Calculated properties

crystal, system, method, remark, segregation energy from the sixth atomic layer to the second atomic layer (negative if favourable) [eV]
"clean InN(0001) 2x2, In adatom model", "neutral P atom on N's site, 1.30 nm² surface cell", HSE06-D3(BJ)//r2SCAN+rVV10, r2SCAN+rVV10 missed its lab check; its electronic state is in doubt, -0.64